Simulation summary

* dissociation of [Hg(SO4)(H2O)5] into [Hg(SO4)(OH)(H2O)2]⁻, H⁺ and 2 H2O in water, ligand, in any protonation state: sulfate: ωB97M-V/SMD//B3LYP-D4 with 12 explicit outer waters (remark: this method missed its lab check; the method's mean absolute error on like measurements is 1.6 log units) −log Ka at 25 °C 6.2, standard free energy of reaction (ΔG°_r, 25 °C) 35.1 kJ/mol
* wurtzite gallium nitride, Ge-on-Ga substitution paired with a Ga-site vacancy, μ_tot(q = -1) = 1 μB, μ_tot(q = -2) = 0 μB: HISS (remark: from an extrapolated curve; such barriers missed their lab check, and real ones can be far lower) classical activation energy for hole capture at charge -2, from the CC diagram 1.06 eV
* lanthanum and titanium co-doped monoclinic Hf0.5Zr0.5O2 (P21/c) on 12.5% and 6.25% of cation sites respectively, with 3.12% of O sites vacant for charge compensation, zero pressure, one Hf13Zr13La4Ti2O62 SQS: r²SCAN+rVV10 (remark: not checked against measurements) polycrystalline bulk modulus in the Hill approximation 183 GPa, Hill-averaged shear modulus 80 GPa
* β-Si3N4(10-10) with surface densities of 4.5 nm⁻² for NH2 and 4.5 nm⁻² for NH, band of the rock of CH3 bonded to N (mixed with the antisymmetric N-C stretch of CH3 bonded to N; the 3rd highest in wavenumber of 3 such; 6 modes per cell) at the reacting site after the step N-H* + Hf(NMe2)4 → N-Hf(NMe2)3* + HNMe2, A_cell = 1.3 nm²: DFT (PBEsol) (remark: not checked against measurements; the product may have lower forms) integrated IR absorption intensity per cell, polarised along the surface normal 2.1 km/mol
* o-hafnium oxide (Pca2_1), Ti-on-Hf substitution paired with an O self-interstitial, charge +1, spin 1/2, about C1 symmetry, nucleus: O with 3 Hf at 2.05 to 2.13 Å and 1 Ti at 2.70 Å, 2.52 Å from the atom with the most spin: r²SCAN on HSE06 geometries (remark: this charge is never the stable one; the electron may be partly the host's own; in a test radical the isotropic part was over 25% off the all-electron value) isotropic hyperfine parameter a for ¹⁷O -9.79 MHz, ¹⁷O anisotropic HFCC A_aniso (A∥ = A_iso + 2A_aniso) -5.50 MHz
* amorphous In-Ga-Zn oxide (In:Ga:Zn = 3:2:1), O atom (bonded to 4 In; 3.27 Å from the defect) at interstitial H (charge +1; as a hydroxyl; nearest metals Ga at 2.4 Å, In at 2.5 Å, In at 2.8 Å, In at 2.9 Å and In at 3.0 Å): HSE06 on r²SCAN geometries (remark: such values missed their lab check; a learned potential made the glass) ¹⁷O quadrupole coupling constant (C_Q) 3.09 MHz
* 4H-SiC (P63mc), Nb on Si's site, 4H polytype, quasi-cubic (k) Si site, neutral, 1 unpaired electron: r2SCAN meta-GGA (remark: rough, as its electronic state depends on the k-points) off-centre shift of niobium relative to the lattice site 0.14 Å
* Ge(110):F with one F per top Ge, etch step (*Ge)(*GeF)2GeF + NH3(g) → (*Ge)(*GeF)2Ge(NH2) + HF(g) (NH3 replacing F), A = 1.36 nm² per surface cell: ωB97M-V//r²SCAN+rVV10 (remark: not checked against measurements) adsorption energy of the reactant in the initial state, negative when bound -0.92 eV, energy of reaction between the separated reactants and the separated products 0.09 eV, reaction energy from the separated reactants to the separated products, at the best site found 0.04 eV, ΔE from separated reactants to adsorbed products, prior to desorption -0.29 eV, product desorption energy 0.38 eV
* quartz (silica) (P3_221), Zr-on-Si substitution paired with a Zr-on-Si substitution, charge +1, spin 1/2, about C1 symmetry, nucleus: Zr with 6 O at 1.90 to 2.83 Å, part of the defect, 2.17 Å from the atom with the most spin: PBEsol on HSE06 geometries (remark: the isotropic part lacks core polarization) axial hyperfine parameter b of ⁹¹Zr (defined by A∥ = a + 2b) -0.19 MHz
* Rh (Fm-3m), cleavage through a sheet of In on Rh sites in the (111) plane, 4.0 In per nm² or 1 per 4 primitive cells of the plane, neutral cell, cut between atomic planes 2.19 Å apart: r2SCAN meta-GGA (remark: r2SCAN probably overstates the clean faces' magnetism) largest local moment μ_max for a cleavage gap opened by 2.2 Å without relaxation 0.41 Bohr magnetons, largest local moment μ_max in the unrelaxed, widely separated halves 0.41 Bohr magnetons
* binding of C6H5O7³⁻ to [Sc(H2O)7]³⁺ in water to give [Sc(C6H5O7)(H2O)4] and 3 H2O, ligand, in any protonation state: citrate: PBE0-D3(BJ)/SMD//B3LYP-D4 with no outer waters (remark: the same calculation in ωB97M-V/SMD missed its lab check; the method's mean absolute error on like measurements is 10.0 log units) log10 of the stability constant at 25 °C 33.3
* uncharged 180° domain wall in an NbOI2-type monolayer of NbOClBr (Cl above, Br below), started between two pairs of chains, two walls per 2 cells: DFT-LDA (remark: not checked against measurements; the wall may be at a saddle, and functionals differ widely) DW energy EDW (negative if the striped state is preferred) 0.02 meV/Å, max. polar off-centering between DWs divided by the monodomain value 0.92
* amorphous GaZnO_x (Ga/Zn = 1/2), O atom (bonded to 1 Ga and 3 Zn; 3.29 Å from the defect) at interstitial H (charge -1; as H on metal; nearest metals Zn at 1.7 Å, Zn at 1.8 Å, Zn at 2.7 Å, Zn at 3.0 Å and Zn at 3.3 Å): LAK on r²SCAN geometries (remark: such values missed their lab check; a learned potential made the glass; usually not the lowest form at this charge; includes a lasting rearrangement of the glass) ¹⁷O quadrupole coupling constant (C_Q) 1.88 MHz
* one adsorbed Ir atom on an Os(0001) substrate: transition-state theory on PBEsol with r²SCAN+rVV10's prefactor (remark: the same calculation in r2SCAN+rVV10 missed its lab check on barriers) single-path hopping rate in the most favorable direction at 25 °C 8.2 s⁻¹, single-path hopping rate in the most favorable direction at 100 °C 1700 s⁻¹, single-path hopping rate in the most favorable direction at 250 °C 770000 s⁻¹, single-path hopping rate in the most favorable direction at 400 °C 2.3e+07 s⁻¹
* alpha-alumina, Pt in an interstitial position, charge +4, atom: Al with 6 O at 1.77 to 2.07 Å, 2.4 Å from the defect: r2SCAN meta-GGA (remark: metastable, as the same atoms form a lower defect) net Bader charge on Al in the ground state 2.49 e, shift in the QTAIM atomic charge of Al from its value in the defect-free crystal -0.02 e
* gaseous YCp2(SiH3), name: bis(cyclopentadienyl)(silyl)yttrium: r²SCAN-D4//ωB97X-D3(BJ) (remark: not checked against measurements) VIE 7.44 eV, adiabatic ionization energy (rearranged cation) 6.80 eV, EA_v 0.58 eV, EA_adiab 0.76 eV, VDE of the anion 0.77 eV
* interstitial F at the coincidence interface of NiAl(110) with two sheets of graphene, one solute atom per 1.04 nm², matched at 9:20 surface cells, rotated by 30°, graphene strained by 0.8% and -1.2%: rev-vdW-DF2 (remark: not checked against measurements; an idealized interface, with no sites tried inside the graphene) ground-state-site segregation energy from an interstitial site in bulk NiAl (negative if energetically favourable) -3.25 eV
* the aqueous reaction SiF3(NHCH3) + H3PO4 → CH3(NH2) + SiF3(OP(O)(OH)2), undissociated molecules at 1 mol/L in pure water, no explicit solvent: ωB97M-V/C-PCM//B3LYP-D4 (remark: checked against only a few measurements) ΔG at 25 °C -13.7 kJ/mol
* non-crystalline In–Ga–Zn oxide with [In]:[Ga]:[Zn] = 5:1:6, In atom (bonded to 6 O at 2.15 to 2.25 Å), quenched, defect-free, sample ID 7: r2SCAN meta-GGA (remark: such values missed their lab check, which had only other elements; a learned potential made the glass) ¹¹⁵In NMR quadrupolar coupling parameter C_Q -145 MHz, asymmetry parameter η of the electric field gradient tensor 0.53
* pentatitanium trisilicide (P6_3/mcm), argon trapped by the silicon vacancy: PBEsol on rescaled r²SCAN geometries (remark: not checked against measurements) log₁₀ cv for 50% Ar trapping at 100 °C (cv in vacancies per host atom) -12.6, log₁₀ cv for 50% Ar trapping at 400 °C (cv in vacancies per host atom) -7.6, log₁₀ cv for 50% Ar trapping at 800 °C (cv in vacancies per host atom) -5.4
* amorphous GaZnO_x (Ga/Zn = 2/1), Ga atom (bonded to 4 O; 3.74 Å from the defect) at an O vacancy with one H 2.5 Å away (charge -1; as H on metal; the missing O was bonded to 2 Ga and 2 Zn; the metals nearest to the vacant site are Zn at 1.6 Å, Ga at 2.1 Å, Ga at 2.2 Å, Zn at 2.4 Å and Ga at 3.6 Å): LAK on r²SCAN geometries (remark: such values missed their lab check; a learned potential made the glass; metals trap two of the electrons; the sign means little, as η is near 1) ⁷¹Ga quadrupole coupling constant (C_Q) 13.8 MHz
* non-crystalline In–Ga–Zn oxide with [In]:[Ga]:[Zn] = 2:3:1, O atom (neighbours Ga at 1.88 Å (which has 5 O), Ga at 1.88 Å (4 O), In at 2.15 Å (6 O), Zn at 2.33 Å (5 O)), no defects, quench #6, broadening = 1 eV, energy calibrated to expt. ZnO peak: r²SCAN with a full core hole (remark: not checked against measurements; a learned potential made the glass) peak absorption cross section at the oxygen K edge (1st peak out of 2) 1.91 Mb, σ_peak (O K-edge, 2nd of 2 peaks) 0.79 Mb
* reaction [InBr2(H2O)4]⁺ (octahedral, singlet) → [InBr2(H2O)3]⁺ (trigonal bipyramidal, singlet) in water, liquid water as the balancing species: LC-ωPBE-D3(BJ)/SMD//B3LYP-D4 with no outer waters (remark: not checked against measurements) standard ΔG at 25 °C 14.2 kJ/mol
* clean AlN(10-10) surface, ordered monolayer of the thiol C7H8S (R-SH → RS* + H*, R = benzyl, H* on a surface anion): BEEF-vdW on rev-vdW-DF2 geometries (remark: this kind of calculation missed its lab check) grafting density giving the lowest per-molecule energy (of 2.59, 3.24 and 4.32) 3.24 molecules/nm²
* protonolysis reaction WCl5I(g) + HI(g) → WCl4I2(g) + HCl(g): transition-state theory with Eckart tunneling on PBE0-D3(BJ)//ωB97X-D3(BJ) (remark: the same calculation in ωB97M-V missed its lab check on rates) log₁₀ of the rate coefficient in cm³ molecule⁻¹ s⁻¹ at 100 °C in the high-pressure limit -28.8, log₁₀ of the rate coefficient in cm³ molecule⁻¹ s⁻¹ at 200 °C in the high-pressure limit -25.5, log₁₀ of the rate coefficient in cm³ molecule⁻¹ s⁻¹ at 300 °C in the high-pressure limit -23.4, log₁₀ of the rate coefficient in cm³ molecule⁻¹ s⁻¹ at 400 °C in the high-pressure limit -21.8
* the reaction IrF2* + H* → IrF* + HF* on Si-terminated IrSi(011) (axes b < a < c) precovered with 10.2 F per nm², 1.57 nm² cell: harmonic transition-state theory on optB88-vdW//rev-vdW-DF2 (remark: the same calculation in rev-vdW-DF2 missed its lab check on clean surfaces' barriers; the surface itself rearranges; the layer rearranges into a lower form than its reference; an adsorbed state may be short-lived; the layer has a lower arrangement that the search missed; the search may have missed a lower arrangement of the layer; may include a further rebuilding of the surface) common logarithm of the rate constant of the forward reaction in s⁻¹ per site, at 200 °C and unit coverages 5.3, common logarithm of the rate constant of the forward reaction in s⁻¹ per site, at 300 °C and unit coverages 6.7, common logarithm of the rate constant of the forward reaction in s⁻¹ per site, at 400 °C and unit coverages 7.6
* zinc-blende cadmium telluride (F-43m), Ni-on-Cd substitution, μ_tot(q = 0) = 2 μB, μ_tot(q = -1) = 1 μB: HISS (remark: such barriers missed their lab check, and real ones can be far lower) classical barrier for electron capture at charge state 0 (configuration-coordinate diagram) 0.43 eV, Marcus barrier for conduction-band electron capture by the 0 charge state 0.38 eV, Marcus hole-capture barrier, q = -1 1.47 eV
* formation of RhH(SH)Cl(PF3) from RhCl(PF3) and H2S by gas-phase oxidative addition: PW6B95-D3(BJ)//ωB97X-D3(BJ) (remark: the same calculation in ωB97M-V missed its lab check on activation energies; part of the path wasn't followed, so the barrier may be higher) ΔH‡ (298 K, singlet, vs. separated reactants) -91.0 kJ/mol
* aqueous cleavage of the Ti-N bond of Ti(OH)3-NHTi(OH)3 (a cluster model of the oxidised surface of a nitride of Ti) by two HF, 3 additional explicit water molecules, 1 M preassociated etchant, incoming ligand binds to the metal first: PBE0-D3(BJ)/SMD//B3LYP-D4 (remark: this method missed its lab check; the change with temperature is unreliable; the metal has fewer neighbors than in many solids, so may react far more easily than its film; the metal may hold too few waters; ωB97M-V's barriers on metals are below measured ones; forms with a further bridge, which can be much lower, were left out) log10(k_Eyring/s⁻¹) per bond at 80 °C with 1 mol/L pre-associated etchant 7.9
* GeO2/Ge(001) stack, O atom (bonded to 1 H at 0.96 Å and 1 Ge at 1.73 Å with an angle of 117°; bonded to the added H; 2.0 Å into the amorphous GeO2 from the interface) at interstitial H (charge -1; 2.6 Å into the amorphous GeO2 from the interface) in a stack: PBEsol ΔSCF on HSE06 geometries (remark: atoms' shifts narrowly missed their lab check; one small model of the interface; atoms move off their sites; the H stays a proton, with its electrons on the stack's own atoms) ΔEB(O 1s) referenced to the average line position inside the a-GeO2 layer without the defect 0.29 eV, initial-state part of ΔEB(O 1s) w.r.t. the mean EB of interior sites in amorphous GeO2 with the defect absent -0.01 eV, final-state shift ΔEFS(O 1s) vs. the mean line inside a-GeO2 without the defect 0.30 eV
* Ag_3 on clean RuAl(110), most favorable stacked or standing-up configuration: DFT (PBEsol) shortest Ag-Ag distance in the cluster 2.64 Å, shortest bond length to surface Ru 2.65 Å, Σq_Bader over the cluster atoms -0.21 e, Hirshfeld-partitioned net spin moment on the supported cluster 0.0 Bohr magnetons, adhesion energy relative to the free cluster frozen in its supported geometry (positive = bound) 4.68 eV
* beta-gallium oxide (C2/m), Be-on-Ga substitution paired with a Li-on-Ga substitution, charge -2, spin 1/2, on the Ga site with 4 O at a mean 1.84 Å and the Ga site with 6 O at a mean 2.00 Å, about C1 symmetry, nucleus: Ga with 4 O at 1.82 to 1.86 Å, 3.57 Å from the atom with the most spin: HSE06 hybrid DFT e²qQ/h for ⁶⁹Ga -20.4 MHz, ηQ 0.39, Voronoi spin population of the atom -0.001 electrons, p-projected spin magnetization within the atom's PAW sphere -0.001 electrons